Calculated properties

At the r2SCAN+rVV10 level, GaIrSe3 (space group P21/m) shows a hole effective mass at 9° from [101] of 0.92 m_e, a hole effective mass at 14° from [10−1] of 1.3 m_e and a b-axis hole effective mass of 1.3 m_e. At the r2SCAN level, Sr₄AgZn₃ (space group Pmm2, No. 25) shows a ħω_p of 3.72 eV, a Fermi-surface rms average of vF of 4.65 ×10⁵ m/s, a ρ·λ of 19.1 ×10⁻¹⁶ Ω m², an ωp,min of 2.55 eV, a maximum plasma energy ħω_p of 4.57 eV and a best-axis ρλ of 12.8 ×10⁻¹⁶ Ω m². According to r2SCAN, ScZrNi4Ga2 (space group P-6m2) has a 11 component of the elastic stiffness tensor in Voigt notation of 244 GPa, a 12 component of the elastic stiffness tensor in Voigt notation of 124 GPa, a 13 component of the elastic stiffness tensor in Voigt notation of 97.1 GPa, a 33 component of the elastic stiffness tensor in Voigt notation of 213 GPa and a 44 component of the elastic stiffness tensor in Voigt notation of 51.7 GPa. According to r2SCAN, MgGa2TiO6 (space group R3) has an energy above the hull (EAH) of 55 meV atom⁻¹, a cohesive energy per atom of 5.53 eV atom⁻¹ and a ρ of 5.15 g/cm^3. At the r2SCAN level, LiPdH (space group P4/mmm, No. 123) shows a Pd 4d PDOS at EF (states/eV/Pd atom) of 0.079 and a H 1s PDOS at EF (states/eV/H atom) of 0.048. At the r2SCAN+rVV10 level, K₂Cr₂UTe₆ (space group C2/m, No. 12) shows a formation energy per atom of -0.85 eV atom⁻¹. According to r2SCAN, Zr2Cu2Zn15 (space group R-3m) has a calculated band gap of 0.00 eV. According to r2SCAN, LaPuS₃ (space group Pnma, No. 62) has a mean atoms-in-molecules (AIM) basin volume for La of 20.4 Å³, a mean atoms-in-molecules (AIM) basin volume for Pu of 20.3 Å³ and a mean atoms-in-molecules (AIM) basin volume for S of 26.7 Å³. At the r2SCAN level, Mg₄AgIn₅ (space group P4/mmm, No. 123) shows a first-neighbor distance r(Ag–In) of 3.03 Å and a first-neighbor distance r(Mg–In) of 3.16 Å. At the r2SCAN level, V₃Mo (space group Fm-3m, No. 225) shows a d ln μ/d ln V of the magnetic moment μ of 7.42 and an incompressibility K of 183 GPa. According to r2SCAN, La₄NiIn (space group C2/c, No. 15) has an ε″ (interband, 3 eV) of 10 and an ε″ (interband, 5 eV) of 5.3. According to r2SCAN, alpha-thulium pyrosilicate has a first-neighbor distance r(Si–O) of 1.60 Å and a first-neighbor distance r(Tm–O) of 2.16 Å.